First-principles data

Task: estimate the r²SCAN result for ordered CsKTe0.5Se0.5 in #74.
Answer: mean distance from Te to its 9 nearest neighbours 3.744 Å